α-Ti3AlC2 / r2SCAN (remark: not checked against measurements) / product of bulk resistivity and electron mean free path for current along a, with constant mean free path: 14.9 ×10⁻¹⁶ Ω m² / resistivity–mean free path product for transport along c, constant-λ approximation: 65.1 ×10⁻¹⁶ Ω m² / ρλ averaged over directions at constant λ: 20.1 ×10⁻¹⁶ Ω m²
LuAuAl [P-62m], r2SCAN structure / HSE06 / product of bulk resistivity and electron mean free path for current along a, with constant mean free path: 22.4 ×10⁻¹⁶ Ω m² / resistivity–mean free path product for transport along c, constant-λ approximation: 10.8 ×10⁻¹⁶ Ω m² / constant-mean-free-path ρλ (harmonic mean over the three principal axes): 16.5 ×10⁻¹⁶ Ω m²
CaNi2Si2 [I4/mmm] / r2SCAN (remark: not checked against measurements) / product of bulk resistivity and electron mean free path for current along a, with constant mean free path: 8.73 ×10⁻¹⁶ Ω m² / resistivity–mean free path product for transport along c, constant-λ approximation: 11.3 ×10⁻¹⁶ Ω m² / ρλ averaged over directions at constant λ: 9.45 ×10⁻¹⁶ Ω m²
Lu4C7 [P2_1/c], r2SCAN structure, axes a < c < b / r2SCAN + SOC (remark: its Fermi surface is small, so slight doping could change this greatly; it has a gap, or nearly one, in some functional, so may be no metal) / constant-mean-free-path ρλ (harmonic mean over the three principal axes): 299 ×10⁻¹⁶ Ω m²
LaPtGa [Pnma], r2SCAN structure, axes b < a < c / PBEsol / product of bulk resistivity and electron mean free path for current along a, with constant mean free path: 22.2 ×10⁻¹⁶ Ω m² / product of bulk resistivity and electron mean free path for current along b, with constant mean free path: 18.9 ×10⁻¹⁶ Ω m² / resistivity–mean free path product for transport along c, constant-λ approximation: 26.8 ×10⁻¹⁶ Ω m² / constant-mean-free-path ρλ (harmonic mean over the three principal axes): 22.2 ×10⁻¹⁶ Ω m²
Ru2B3 [P6_3/mmc] / LAK (remark: not checked against measurements) / product of bulk resistivity and electron mean free path for current along a, with constant mean free path: 13.3 ×10⁻¹⁶ Ω m² / resistivity–mean free path product for transport along c, constant-λ approximation: 19.3 ×10⁻¹⁶ Ω m² / ρλ averaged over directions at constant λ: 14.8 ×10⁻¹⁶ Ω m²
Al2Y [Fd-3m] / TASK (remark: not checked against measurements) / ρ₀λ product (constant mean free path approximation): 18.4 ×10⁻¹⁶ Ω m²
β-LiAl [Fd-3m] / HSE06 (remark: not checked against measurements) / ρ₀λ product (constant mean free path approximation): 51.7 ×10⁻¹⁶ Ω m²